DFT results

At the harmonic transition-state theory on r2SCAN+rVV10//rev-vdW-DF2 level, the reaction Ru(CH2CHCHCH2)(PhEt)* → Ru(PhEt)* + CH2CHCHCH2* on Ru(10-11) (PhEt: ethylbenzene) (remark: the same calculation in rev-vdW-DF2 missed its lab check on barriers; the barrier may be far too high, as the path may not begin at the reactant's lowest pose; the saddle is mainly another motion than the bond's breaking) shows a log10 of the forward rate coefficient in s⁻¹ at 200 °C of 7.4, a log10 of the forward rate coefficient in s⁻¹ at 300 °C of 8.5, a log10 of the forward rate coefficient in s⁻¹ at 400 °C of 9.3, a log10(k_rev/s⁻¹) at 300 °C, per site at unit coverages of 7.8 and a log10 of the fraction of gas-phase collisions with the surface that lead to reaction at 300 °C of 0.0.